Calculated properties

| crystal | system | functional | remark | ground-state Bader charge of Hf [e] | Hf Bader charge (core-hole state, incl. hole charge) [e] |
|---|---|---|---|---|---|
| a-HfO₂ functionalized with OH at 6.7 groups/nm² | surface Hf atom (bonded to 6 O, and to N of the adsorbate; 3.2 Å below the adsorbate-free surface's top heavy atom) beside intact adsorbed NEt3, adsorption density 0.84 nm⁻² | r2SCAN on r2SCAN+rVV10 geometries | one small patch, and a learned potential made the glass | 2.61 | 2.74 |